DFT results

RPBE run on individual Pt atom on the (100) surface of Ta (remark: the same calculation in r2SCAN+rVV10 missed its lab check on metal adatoms) finished: adsorption energy from the free atom (negative if bound) = -6.831 eV
harmonic transition-state theory on RPBE//rev-vdW-DF2 run on the reaction PH* → H* + P* on Al-terminated Ni2Al3(10-11) finished: log10 of the forward rate constant in s⁻¹ (200 °C) = 9.0, log10 of the forward rate constant in s⁻¹ (300 °C) = 9.7, log10 of the forward rate constant in s⁻¹ (400 °C) = 10.1, log10 of the backward rate constant in s⁻¹ (300 °C, per site at unit coverages) = 1.2
PBEsol ΔSCF on HSE06 geometries run on amorphous Al₂O₃ film on amorphous InGaZn₄O₇, Al atom (bonded to 4 O at 1.70 to 1.94 Å; 3.1 Å from the defect's centre; 0.3 Å into the amorphous InGaZn4O7 from the interface) at an O vacancy (charge +2; 1.0 Å into the amorphous InGaZn4O7 from the interface) in a stack (remark: atoms' shifts narrowly missed their lab check; one small model of the interface; includes a wider rearrangement of the stack; the frozen core made Al's shifts 12% off in test molecules; includes this model's interface dipole) finished: core-level Al 2p binding-energy shift (relative to the mean line inside the amorphous Al2O3 without the defect) = 0.21 eV, initial-state part of the Al 2p shift (relative to the mean line inside the amorphous Al2O3 without the defect) = 0.43 eV, final-state (screening) part of the Al 2p shift (relative to the mean line inside the amorphous Al2O3 without the defect) = -0.22 eV
BEEF-vdW + harmonic transition-state theory on rescaled rev-vdW-DF2 geometries and vibrations run on inward migration of atomic oxygen at the (111) surface of platinum, O coverage 10.6 nm⁻² (5 per cell), least strongly bound atom, lowest-energy adsorption site → lowest-energy subsurface site (depth ≤ 2.15 Å), others stay on the surface (remark: not checked against measurements; the layer reconstructs the surface, and other reconstructions may be lower) finished: log10 of the rate constant in s⁻¹ (200 °C) = -4.2, log10 of the rate constant in s⁻¹ (300 °C) = -1.2, log10 of the rate constant in s⁻¹ (400 °C) = 1.0
HSE run on vacant In site close to the coherent, pseudomorphic In₀.₅Ga₀.₅As/InP(001) interface, interface 1, 2.2 Å into In₀.₅Ga₀.₅As, 4×As coordination (remark: one site in one model; the defect moves or rebonds away from this site; not converged with the cell's size; this method missed its lab check) finished: effective correlation energy U (charge +1) = 1.13 eV
r²SCAN+rVV10 run on (2×1) phase of H-covered Si(001), band of the Ge-B stretch of BH2 bonded to two Ge (the lower in wavenumber of 2 such; one mode per cell) at the reacting site after the step BH3(g) + H* → BH2* + H2(g) (at a surface Ge atom next to Ge), cell covering 2.4 square nanometres (remark: the product may have lower forms) finished: mean length of the stretching bonds = 2.196 Å, Cartesian force constant between the bond's two atoms (along the bond) = 3.4 eV/Å²
LDA run on tetragonal (P42/nmc) HfO2 with Ba on 3.12% of the cation sites and Ta on 6.25% of the cation sites, stress-free, one quasi-random Hf29Ta2BaO64 cell (remark: not checked against measurements; the tetragonal cell is distorted, and is tetragonal only on average) finished: theoretical band gap (counting any defect levels) = 3.74 eV
GGA-PBEsol run on Fe (Im-3m), in shear on (112) along [11-1], other stresses relaxed (remark: not checked against measurements; functionals differ widely for this metal; in PBEsol an instability sets in before the peak) finished: engineering shear strain at the peak stress = 35 %
r²SCAN run on amorphous In-Ga-Zn oxide (In:Ga:Zn = 3:1:1), O atom (bonded to 2 In and 2 Ga; 2.89 Å from the defect) at interstitial H (charge -1; as H on metal; nearest metals In at 1.8 Å, In at 2.2 Å, In at 2.8 Å, Ga at 3.6 Å and In at 3.6 Å) (remark: not checked against measurements; a learned potential made the glass; the structure isn't a minimum in HSE06; usually not the lowest form at this charge; includes a lasting rearrangement of the glass; without the cell's charged background, about 0.2 eV higher per unit of positive charge; with the core hole its sign may differ) finished: initial-state O 1s binding-energy shift (relative to its element's mean in the defect-free film) = 0.16 eV, initial-state O 1s binding-energy shift (relative to the same atom without the defect) = -0.18 eV
r²SCAN with HSE06 band edges run on Dy₂O₃ (Ia3̄, cubic), Re substitutional on Dy, site 8a, first coordination shell 6 × O, average site–O distance 2.28 Å (remark: such peaks were too low in GaN) finished: emission peak if radiative (electron capture at charge +2) = 2.19 eV
r²SCAN run on RuSi (Pm-3m), under a constant hydrostatic tension of 2 GPa, in shear on (110) along [001], other stresses relaxed, stress and strain counted from the hydrostatic state (remark: past the first instability in r2SCAN) finished: strain normal to the plane (at 14% shear strain) = 2.0 %, strain normal to the plane (at 17.5% shear strain) = 3.2 %, strain normal to the plane (at 21% shear strain) = 4.6 %, strain normal to the plane (at 24.5% shear strain) = 6.0 %, strain normal to the plane (at 28% shear strain) = 7.4 %, strain normal to the plane (at 31.5% shear strain) = 8.7 %
r²SCAN run on amorphous In2O3, In atom (bonded to 5 O; to 6 O without the defect; 2.64 Å from the defect) at an O vacancy (charge 0; the missing O was bonded to 4 In; nearest metals In at 1.7 Å, In at 2.2 Å, In at 2.3 Å, In at 2.6 Å and In at 3.8 Å) (remark: not checked against measurements; a learned potential made the glass; it may ionize in a larger cell; includes a lasting rearrangement of the glass; with the core hole its sign may differ) finished: initial-state In 1s binding-energy shift (relative to its element's mean in the defect-free film) = 0.51 eV, initial-state In 1s binding-energy shift (relative to the same atom without the defect) = 0.31 eV
rev-vdW-DF2 run on reaction Ti(CH3)2Cp2* + H* → Ti(CH3)2(Cp)* + CpH* on Si-terminated C49-TiSi2(021) (axes a < c < b) (remark: the saddle is only one stage's, and another may be higher; the barrier may be far too high, as the path may not begin at the reactant's lowest pose; DFT didn't follow the whole path) finished: Ti-C distance in the transition state (breaking bond) = 2.55 Å, C-H distance in the transition state (forming bond) = 1.12 Å, magnitude of the transition state's imaginary frequency (rigid slab) = 256 cm-1, net Bader charge on the adsorbate in the transition state = -0.38 e, zero-point correction to the forward barrier = -0.07 eV
GGA-PBEsol run on Zn₀.₆₇Mg₀.₃₃O (wurtzite), La content 4.17% of cation sites, compensating cation vacancies 2.08% of cation sites, stress-free, Zn₂₉Mg₁₆La₂O₄₈ SQS supercell, one configuration, monodomain (remark: the same calculation in r2SCAN+rVV10 missed its lab check) finished: piezoelectric constant d33 = 18.3 pm/V, piezoelectric constant d31 = -7.8 pm/V, piezoelectric constant d15 = -10.8 pm/V, piezoelectric constant d33,f of a clamped film (along c) = 9.74 pm/V
PBE0-D3(BJ) on r²SCAN+rVV10 geometries run on glassy As₂Se₃, reaction As-As + HCl → As-Cl + H-As of one molecule with one As-As bond, single bond picked as typical, 2.48 Å, attacked As with Se/As neighbour counts 2/1, leaving As with Se/As counts 2/1, angles 97° and 102° to the bond (remark: barely checked against measurements; a learned potential made the glass; probably about 0.2 eV too low, to judge by coupled cluster on molecules; the attacked bond doesn't fully break) finished: transition-state energy (relative to the free gas and the empty glass) = 1.27 eV, activation barrier (from the molecule's lowest state beside the bond) = 1.52 eV
HSE06 on r²SCAN geometries run on amorphous InGaZnO_x (In/Ga/Zn molar ratio 4/1/1), nearest metal to an H on metal at interstitial H (charge -1) (remark: such values missed their lab check; a learned potential made the glass; some sites include a lasting rearrangement of the glass; most sites probably have a lower form) finished: size of the quadrupole coupling C_Q of ⁶⁷Zn (mean over 10 sites where that is Zn) = 25.7 MHz, size of the quadrupole coupling C_Q of ⁶⁷Zn (lowest of 10 sites where that is Zn) = 18.1 MHz, size of the quadrupole coupling C_Q of ⁶⁷Zn (highest of 10 sites where that is Zn) = 40.8 MHz, scatter (1σ) of the size of the quadrupole coupling C_Q of ⁶⁷Zn (over 10 sites where that is Zn) = 7.4 MHz, size of the quadrupole coupling C_Q of ⁶⁷Zn (mean over the 7 sites where it's bonded to 3 O and 1 H) = 26.6 MHz, size of the quadrupole coupling C_Q of ⁶⁷Zn (mean over the 3 sites where it's bonded to 4 O and 1 H) = 23.4 MHz